DFT results

Task: estimate the r²SCAN+rVV10 shifted to the HSE06 gap result for K2CaThSe4 [P2/m].
Answer: E$_{onset}$ (direct absorption, α = 1/μm) 3.38 eV, calculated E$_{onset}$ − E$_g$ 0.61 eV, E$_{onset}$ (direct absorption, α = 10/μm) 3.66 eV, direct contribution to the absorption coefficient at 589 nm 0.00 per μm and photovoltaic efficiency limit of a 0.5 μm film from direct optical transitions 2.3 %

Task: estimate the r²SCAN+rVV10 shifted to the HSE06 gap result for Ca1 I2 [P$\bar{3}$m1].
Answer: E$_{onset}$ (direct absorption, α = 1/μm) 5.21 eV, calculated E$_{onset}$ − E$_g$ 0.65 eV, E$_{onset}$ (direct absorption, α = 10/μm) 5.31 eV, direct contribution to the absorption coefficient at 589 nm 0.00 per μm and photovoltaic efficiency limit of a 0.5 μm film from direct optical transitions 0.0 %

Q: What does r²SCAN+rVV10 shifted to the HSE06 gap give for F5 Pa1 [I4/m]?
A: The E$_{onset}$ (direct absorption, α = 1/μm) is 6.75 eV, the calculated E$_{onset}$ − E$_g$ is 0.18 eV, the E$_{onset}$ (direct absorption, α = 10/μm) is 7.56 eV, the direct contribution to the absorption coefficient at 589 nm is 0.00 per μm and the photovoltaic efficiency limit of a 0.5 μm film from direct optical transitions is 0.0 %.

Q: What does r²SCAN+rVV10 shifted to the HSE06 gap give for C2H8N4O3 [P21/c]?
A: The E$_{onset}$ (direct absorption, α = 1/μm) is 7.03 eV, the calculated E$_{onset}$ − E$_g$ is 0.10 eV, the E$_{onset}$ (direct absorption, α = 10/μm) is 7.16 eV, the direct contribution to the absorption coefficient at 589 nm is 0.00 per μm and the photovoltaic efficiency limit of a 0.5 μm film from direct optical transitions is 0.0 %.

Q: What does r²SCAN shifted to the HSE06 gap give for C1 F1 K1 O3 Sr1 [P$\bar{6}$m2]?
A: The E$_{onset}$ (direct absorption, α = 1/μm) is 7.30 eV, the calculated E$_{onset}$ − E$_g$ is 1.39 eV, the E$_{onset}$ (direct absorption, α = 10/μm) is 8.54 eV, the direct contribution to the absorption coefficient at 589 nm is 0.00 per μm and the photovoltaic efficiency limit of a 0.5 μm film from direct optical transitions is 0.0 %.

Task: estimate the r²SCAN shifted to the HSE06 gap result for Cs1 Cu1 F4 Rb1 [Cmcm].
Answer: E$_{onset}$ (direct absorption, α = 1/μm) 4.08 eV, calculated E$_{onset}$ − E$_g$ 0.36 eV, E$_{onset}$ (direct absorption, α = 10/μm) 4.16 eV, direct contribution to the absorption coefficient at 589 nm 0.00 per μm and photovoltaic efficiency limit of a 0.5 μm film from direct optical transitions 0.0 %

Q: What does r²SCAN+rVV10 shifted to the HSE06 gap give for C14H32N2O8P2 [P-1]?
A: The E$_{onset}$ (direct absorption, α = 1/μm) is 5.76 eV, the calculated E$_{onset}$ − E$_g$ is 0.09 eV, the E$_{onset}$ (direct absorption, α = 10/μm) is 5.84 eV, the direct contribution to the absorption coefficient at 589 nm is 0.00 per μm and the photovoltaic efficiency limit of a 0.5 μm film from direct optical transitions is 0.0 %.

Q: What does r²SCAN+rVV10 shifted to the HSE06 gap give for Cl6 In1 Sn1 Y1 [P312]?
A: The E$_{onset}$ (direct absorption, α = 1/μm) is 4.08 eV, the calculated E$_{onset}$ − E$_g$ is 0.06 eV, the E$_{onset}$ (direct absorption, α = 10/μm) is 4.49 eV, the direct contribution to the absorption coefficient at 589 nm is 0.00 per μm and the photovoltaic efficiency limit of a 0.5 μm film from direct optical transitions is 0.0 %.

Task: estimate the r²SCAN+rVV10 shifted to the HSE06 gap result for C$_{20}$H$_{20}$S$_4$Sn [I$\bar{4}$].
Answer: E$_{onset}$ (direct absorption, α = 1/μm) 4.67 eV, calculated E$_{onset}$ − E$_g$ 0.02 eV, E$_{onset}$ (direct absorption, α = 10/μm) 4.79 eV, direct contribution to the absorption coefficient at 589 nm 0.00 per μm and photovoltaic efficiency limit of a 0.5 μm film from direct optical transitions 0.0 %

Task: estimate the r²SCAN+rVV10 shifted to the HSE06 gap result for C$_{16}$H$_{11}$NO$_2$ [P$\bar{1}$].
Answer: E$_{onset}$ (direct absorption, α = 1/μm) 3.30 eV, calculated E$_{onset}$ − E$_g$ 0.20 eV, E$_{onset}$ (direct absorption, α = 10/μm) 3.43 eV, direct contribution to the absorption coefficient at 589 nm 0.00 per μm and photovoltaic efficiency limit of a 0.5 μm film from direct optical transitions 2.1 %

Q: What does r²SCAN shifted to the HSE06 gap give for Ca2 P2 Se6 [P2$_1$/c]?
A: The E$_{onset}$ (direct absorption, α = 1/μm) is 3.33 eV, the calculated E$_{onset}$ − E$_g$ is 0.14 eV, the E$_{onset}$ (direct absorption, α = 10/μm) is 3.49 eV, the direct contribution to the absorption coefficient at 589 nm is 0.00 per μm and the photovoltaic efficiency limit of a 0.5 μm film from direct optical transitions is 2.2 %.

Q: What does r²SCAN shifted to the HSE06 gap with spin–orbit coupling give for CsNa2SbBr6 [R3]?
A: The E$_{onset}$ (direct absorption, α = 1/μm) is 3.62 eV, the calculated E$_{onset}$ − E$_g$ is 0.01 eV, the E$_{onset}$ (direct absorption, α = 10/μm) is 3.62 eV, the direct contribution to the absorption coefficient at 589 nm is 0.00 per μm and the photovoltaic efficiency limit of a 0.5 μm film from direct optical transitions is 0.8 %.

Q: What does r²SCAN+rVV10 shifted to the HSE06 gap give for Cs4AuHCl2 [P2/m]?
A: The E$_{onset}$ (direct absorption, α = 1/μm) is 3.58 eV, the calculated E$_{onset}$ − E$_g$ is 0.23 eV, the E$_{onset}$ (direct absorption, α = 10/μm) is 4.44 eV, the direct contribution to the absorption coefficient at 589 nm is 0.00 per μm and the photovoltaic efficiency limit of a 0.5 μm film from direct optical transitions is 0.9 %.

Q: What does r²SCAN shifted to the HSE06 gap give for Ac1 Cr2 K1 O8 [P$\bar{3}$m1]?
A: The E$_{onset}$ (direct absorption, α = 1/μm) is 4.29 eV, the calculated E$_{onset}$ − E$_g$ is 0.01 eV, the E$_{onset}$ (direct absorption, α = 10/μm) is 4.37 eV, the direct contribution to the absorption coefficient at 589 nm is 0.00 per μm and the photovoltaic efficiency limit of a 0.5 μm film from direct optical transitions is 0.0 %.

Q: What does r²SCAN shifted to the HSE06 gap give for K3CeAc3O8 [R-3m]?
A: The E$_{onset}$ (direct absorption, α = 1/μm) is 4.64 eV, the calculated E$_{onset}$ − E$_g$ is 0.36 eV, the E$_{onset}$ (direct absorption, α = 10/μm) is 4.83 eV, the direct contribution to the absorption coefficient at 589 nm is 0.00 per μm and the photovoltaic efficiency limit of a 0.5 μm film from direct optical transitions is 0.0 %.

Q: What does r²SCAN+rVV10 shifted to the HSE06 gap give for Br1 I2 K3 [P$\bar{3}$m1]?
A: The E$_{onset}$ (direct absorption, α = 1/μm) is 4.99 eV, the calculated E$_{onset}$ − E$_g$ is 0.05 eV, the E$_{onset}$ (direct absorption, α = 10/μm) is 6.11 eV, the direct contribution to the absorption coefficient at 589 nm is 0.00 per μm and the photovoltaic efficiency limit of a 0.5 μm film from direct optical transitions is 0.0 %.

Q: What does r²SCAN+U shifted to the HSE06 gap give for CuCrO2 [C2/m]?
A: The E$_{onset}$ (direct absorption, α = 1/μm) is 3.69 eV, the calculated E$_{onset}$ − E$_g$ is 0.43 eV, the E$_{onset}$ (direct absorption, α = 10/μm) is 3.88 eV, the direct contribution to the absorption coefficient at 589 nm is 0.00 per μm and the photovoltaic efficiency limit of a 0.5 μm film from direct optical transitions is 0.7 %.

Q: What does r²SCAN+rVV10 shifted to the HSE06 gap give for C5H8LiNO4 [P1, no. 1]?
A: The E$_{onset}$ (direct absorption, α = 1/μm) is 6.92 eV, the calculated E$_{onset}$ − E$_g$ is 0.08 eV, the E$_{onset}$ (direct absorption, α = 10/μm) is 7.21 eV, the direct contribution to the absorption coefficient at 589 nm is 0.00 per μm and the photovoltaic efficiency limit of a 0.5 μm film from direct optical transitions is 0.0 %.

Q: What does r²SCAN shifted to the HSE06 gap give for Lu1 O3 Y1 [Pnma]?
A: The E$_{onset}$ (direct absorption, α = 1/μm) is 6.26 eV, the calculated E$_{onset}$ − E$_g$ is 0.16 eV, the E$_{onset}$ (direct absorption, α = 10/μm) is 6.76 eV, the direct contribution to the absorption coefficient at 589 nm is 0.00 per μm and the photovoltaic efficiency limit of a 0.5 μm film from direct optical transitions is 0.0 %.

Q: What does r²SCAN+rVV10 shifted to the HSE06 gap give for C$_2$H$_{12}$Br$_4$HgN$_2$O [P2$_1$/m]?
A: The E$_{onset}$ (direct absorption, α = 1/μm) is 3.61 eV, the calculated E$_{onset}$ − E$_g$ is 0.04 eV, the E$_{onset}$ (direct absorption, α = 10/μm) is 3.88 eV, the direct contribution to the absorption coefficient at 589 nm is 0.00 per μm and the photovoltaic efficiency limit of a 0.5 μm film from direct optical transitions is 0.8 %.

Q: What does r²SCAN shifted to the HSE06 gap give for F5 Hf1 Li1 [C2/c]?
A: The E$_{onset}$ (direct absorption, α = 1/μm) is 9.46 eV, the calculated E$_{onset}$ − E$_g$ is 0.18 eV, the E$_{onset}$ (direct absorption, α = 10/μm) is 9.70 eV, the direct contribution to the absorption coefficient at 589 nm is 0.00 per μm and the photovoltaic efficiency limit of a 0.5 μm film from direct optical transitions is 0.0 %.

Task: estimate the r²SCAN+rVV10 shifted to the HSE06 gap result for C10H4Br4N2 [P-1].
Answer: E$_{onset}$ (direct absorption, α = 1/μm) 4.64 eV, calculated E$_{onset}$ − E$_g$ 0.11 eV, E$_{onset}$ (direct absorption, α = 10/μm) 4.67 eV, direct contribution to the absorption coefficient at 589 nm 0.00 per μm and photovoltaic efficiency limit of a 0.5 μm film from direct optical transitions 0.0 %

Q: What does r²SCAN+rVV10 shifted to the HSE06 gap give for Br6 Ca1 La1 Rb1 [P$\bar{3}$1c]?
A: The E$_{onset}$ (direct absorption, α = 1/μm) is 5.84 eV, the calculated E$_{onset}$ − E$_g$ is 0.09 eV, the E$_{onset}$ (direct absorption, α = 10/μm) is 5.99 eV, the direct contribution to the absorption coefficient at 589 nm is 0.00 per μm and the photovoltaic efficiency limit of a 0.5 μm film from direct optical transitions is 0.0 %.

Q: What does r²SCAN+rVV10 shifted to the HSE06 gap give for trimeric TcOF$_4$?
A: The E$_{onset}$ (direct absorption, α = 1/μm) is 3.50 eV, the calculated E$_{onset}$ − E$_g$ is 0.04 eV, the E$_{onset}$ (direct absorption, α = 10/μm) is 6.21 eV, the direct contribution to the absorption coefficient at 589 nm is 0.00 per μm and the photovoltaic efficiency limit of a 0.5 μm film from direct optical transitions is 0.8 %.

Q: What does r²SCAN shifted to the HSE06 gap give for Al1 Bi1 O3 [R$\bar{3}$c]?
A: The E$_{onset}$ (direct absorption, α = 1/μm) is 3.69 eV, the calculated E$_{onset}$ − E$_g$ is 0.12 eV, the E$_{onset}$ (direct absorption, α = 10/μm) is 3.85 eV, the direct contribution to the absorption coefficient at 589 nm is 0.00 per μm and the photovoltaic efficiency limit of a 0.5 μm film from direct optical transitions is 0.6 %.

Q: What does r²SCAN shifted to the HSE06 gap with spin–orbit coupling give for C2 Cs2 O6 Pb1 [R$\bar{3}$m]?
A: The E$_{onset}$ (direct absorption, α = 1/μm) is 4.89 eV, the calculated E$_{onset}$ − E$_g$ is 0.13 eV, the E$_{onset}$ (direct absorption, α = 10/μm) is 5.27 eV, the direct contribution to the absorption coefficient at 589 nm is 0.00 per μm and the photovoltaic efficiency limit of a 0.5 μm film from direct optical transitions is 0.0 %.

Q: What does r²SCAN+U shifted to the HSE06 gap give for Ca1 O6 V1 Y2 [P1]?
A: The E$_{onset}$ (direct absorption, α = 1/μm) is 3.12 eV, the calculated E$_{onset}$ − E$_g$ is 0.05 eV, the E$_{onset}$ (direct absorption, α = 10/μm) is 4.71 eV, the direct contribution to the absorption coefficient at 589 nm is 0.00 per μm and the photovoltaic efficiency limit of a 0.5 μm film from direct optical transitions is 1.8 %.

Q: What does r²SCAN+rVV10 shifted to the HSE06 gap give for C$_7$H$_5$N$_4$Tl [C2/c]?
A: The E$_{onset}$ (direct absorption, α = 1/μm) is 4.34 eV, the calculated E$_{onset}$ − E$_g$ is 0.04 eV, the E$_{onset}$ (direct absorption, α = 10/μm) is 4.38 eV, the direct contribution to the absorption coefficient at 589 nm is 0.00 per μm and the photovoltaic efficiency limit of a 0.5 μm film from direct optical transitions is 0.0 %.

Q: What does r²SCAN+U shifted to the HSE06 gap give for Ag1 Cl6 Mn1 Sc1 [P$\bar{3}$1c]?
A: The E$_{onset}$ (direct absorption, α = 1/μm) is 4.29 eV, the calculated E$_{onset}$ − E$_g$ is 0.18 eV, the E$_{onset}$ (direct absorption, α = 10/μm) is 4.49 eV, the direct contribution to the absorption coefficient at 589 nm is 0.00 per μm and the photovoltaic efficiency limit of a 0.5 μm film from direct optical transitions is 0.0 %.

Task: estimate the r²SCAN+U shifted to the HSE06 gap result for Cd1 Cl6 Fe1 Na2 [P1].
Answer: E$_{onset}$ (direct absorption, α = 1/μm) 4.53 eV, calculated E$_{onset}$ − E$_g$ 0.87 eV, E$_{onset}$ (direct absorption, α = 10/μm) 5.00 eV, direct contribution to the absorption coefficient at 589 nm 0.00 per μm and photovoltaic efficiency limit of a 0.5 μm film from direct optical transitions 0.1 %

Task: estimate the r²SCAN+rVV10 shifted to the HSE06 gap result for Ba2 I1 O2 S1 Sb1 [P2$_1$/m].
Answer: E$_{onset}$ (direct absorption, α = 1/μm) 3.89 eV, calculated E$_{onset}$ − E$_g$ 0.40 eV, E$_{onset}$ (direct absorption, α = 10/μm) 4.35 eV, direct contribution to the absorption coefficient at 589 nm 0.00 per μm and photovoltaic efficiency limit of a 0.5 μm film from direct optical transitions 0.2 %

Q: What does r²SCAN shifted to the HSE06 gap give for RaTe2O6 [Cmcm]?
A: The E$_{onset}$ (direct absorption, α = 1/μm) is 4.16 eV, the calculated E$_{onset}$ − E$_g$ is 0.85 eV, the E$_{onset}$ (direct absorption, α = 10/μm) is 4.21 eV, the direct contribution to the absorption coefficient at 589 nm is 0.00 per μm and the photovoltaic efficiency limit of a 0.5 μm film from direct optical transitions is 0.0 %.